PBEsol gives Ag2CdSiSeTe3 [No. 8] a ΔEf of -0.16 eV/atom.
optPBE-vdW gives Pd2Ni2AgIn5 [No. 156] (remark: doubtful: it includes the strain energy of another functional's geometry) a ΔEf of -0.19 eV/atom.
r2SCAN predicts that ordered Cs1.5K0.5NaAs [No. 12] has a ΔEf of -0.41 eV/atom.
r2SCAN gives Ti4NiAl7 [No. 71] a ΔEf of -0.48 eV/atom.
PET-OMat-S (machine-learned potential) gives Y4BS3 [No. 65] a ΔEf of -1.66 eV/atom.
PBEsol+D3(BJ) gives NaBaHgBi [No. 216] (remark: doubtful: it includes the strain energy of another functional's geometry) a ΔEf of -0.63 eV/atom.
PET-OMat-S+D3(BJ) (machine-learned potential) predicts that CsRbSr2Cl6 [Cmmm] has a ΔEf of -2.58 eV/atom.
HSE06 predicts that Fe3Al2Si [P63/mmc] (remark: doubtful: it includes the strain energy of another functional's geometry) has a ΔEf of -0.16 eV/atom.
HSE06 predicts that ScAg4 [No. 87] (remark: doubtful: it includes the strain energy of another functional's geometry) has a ΔEf of -0.19 eV/atom.
PBEsol predicts that PdNi3 [R-3m] has a ΔEf of 0.08 eV/atom.
HSE06 gives Sr4ZnHg3O8 [R-3m] a ΔEf of -1.80 eV/atom.
r2SCAN gives Sc3Ir2Co [No. 65] a ΔEf of -0.89 eV/atom.
PBEsol predicts that Ti6CrIr5 [No. 65] has a ΔEf of -0.76 eV/atom.
r2SCAN predicts that Co7Ni [No. 225] (remark: doubtful: it includes the strain energy of another functional's geometry) has a ΔEf of -0.01 eV/atom.
SevenNet-l3i5 (machine-learned potential) gives Na2Li2SrP2 [No. 166] a ΔEf of -0.68 eV/atom.
r2SCAN predicts that Rb3KNa2Li2Te4 [Fmm2] has a ΔEf of -1.22 eV/atom.
PET-OMAD-S (machine-learned potential) predicts that ZrNb2VN4 [Pmm2] has a ΔEf of -1.42 eV/atom.
HSE06 gives Ti3Sb [I4/mcm] (remark: doubtful: it includes the strain energy of another functional's geometry) a ΔEf of -0.37 eV/atom.
HSE06 gives delta-Al3Ni2 [No. 164] (remark: doubtful: it includes the strain energy of another functional's geometry) a ΔEf of -0.68 eV/atom. In experiments on Al3Ni2 (P-3m1), the formation enthalpy is -67.5 kcal/mol (298 K).
PBEsol predicts that La8SbPTe6 [No. 12] has a ΔEf of -1.58 eV/atom.
MACE-MPA-0 (machine-learned potential) gives YSiO [No. 166] a ΔEf of -2.24 eV/atom.
LDA gives Co3GaAl2 [No. 123] (remark: doubtful: it includes the strain energy of another functional's geometry) a ΔEf of -0.59 eV/atom.
HSE06 predicts that HfTi2C3 [No. 139] (remark: doubtful: it includes the strain energy of another functional's geometry) has a ΔEf of -0.97 eV/atom.
rev-vdW-DF2 gives BaAgAuF12 [No. 25] a ΔEf of -1.52 eV/atom.